DFT results

1. ZnHg5Te6 (P31m, No. 157): HSE06 (remark: doubtful: it includes the strain energy of another functional's geometry) alloy formation enthalpy from the P63mc parent compounds ZnTe and HgTe 2.097 meV per atom